compound & space group & method & result \\
\hline
hexagonal perovskite Ba$_{3}$NiIr$_{2}$O$_{9}$ & - & r²SCAN+U & √⟨u_c²⟩ of O at 298 K 0.098 Å; 298 K rms displacement ⟨u_⊥c²⟩^(1/2) of oxygen atoms 0.095 Å \\
SrCaZnSbP & Cmc2$_{1}$, orthorhombic & r²SCAN+rVV10 & square root of the a-axis mean-square displacement of P at 298 K 0.087 Å; root mean square displacement (RMSD) of P along the crystallographic b axis at 298 K 0.100 Å; √⟨u_c²⟩ of P at 298 K 0.097 Å \\